Calculated properties

[r²SCAN] sodium metaantimonate (R-3c): shear modulus = 86 GPa, Young's modulus = 218 GPa
[r2SCAN+rVV10] Cu29Se4 (P4mm): formation energy = -0.02 eV/atom
[RPA on RPBE's orbitals, for r2SCAN+rVV10's lowest face] Ta3WNS (P4mm): surface energy by the RPA = 0.87 J/m²
[DD-RSH-CAM with spin-orbit coupling] GeSeS (I2_12_12_1): calculated excess of the least direct gap over the band gap by DD-RSH-CAM = 0.21 eV
[r2SCAN+rVV10] Na2Sn3O7 (P-1): formation energy = -1.89 eV/atom
[RPBE] CoB (Pnma), (210) surface (remark: on (210), next to B and Co): energy of NH3's fragments side by side in RPBE = -0.70 eV
[r²SCAN] Na2Sc24Sb6N21 (P-31m): bulk modulus = 125 GPa
[the study of adsorption in HSE06 (starting from r2SCAN+rVV10's structures)] NiPtP4 (P21/c), (001) surface, slab: large: adsorption energy of CO by HSE06 = -0.49 eV
[r²SCAN] ordered LiMg0.5Zn0.5As (I-42d): density = 3.82 g/cm³, energy above competing phases = 14 meV/atom, cohesive energy = 2.76 eV/atom
[r²SCAN] ordered Hf1.5Zr2.5N (Ibam), (110) surface: work function = 3.66 eV
[vdW-DF3-opt2] Ca3Sb2Br6 (R-3m): density = 3.91 g/cm³, energy above competing phases = 25 meV/atom
[r²SCAN] C14 W2Co3Si: spin polarisation of the current, negative for the minority spin = 17 %, lowest plasma frequency of any direction = 2.66 eV, highest plasma frequency of any direction = 3.32 eV, resistivity times mean free path = 13.9 10⁻¹⁶ Ω m², resistivity times mean free path, along the best axis = 11.3 10⁻¹⁶ Ω m², resistivity times mean free path, along the worst axis = 15.8 10⁻¹⁶ Ω m²